| Crystal | Space group | Functional | Remark | Mixing enthalpy with respect to Pm Bi2Sb2STe5 and Pm Bi2Sb2SSe5 [meV/atom] |
|---|---|---|---|---|
| Bi2Sb2STe2Se3 | Pm | PBE+D3 | doubtful: it includes the strain energy of another functional's geometry | 9.062 |
| Bi2Sb2STeSe4 | Pm | PBE+D3(BJ) | - | -5.705 |